Computed values

## amorphous InGaZnO4 of low density (5.24 g/cm³), O atom (bonded to 2 In, 1 Ga and 1 Zn at 1.88 to 2.29 Å), defect-free, quenched sample 2
HSE06 on r²SCAN geometries results
remark: such values missed their lab check; a learned potential made the glass; the sign means little, as η is near 1
¹⁷O NMR quadrupolar coupling parameter C_Q: -2.89 MHz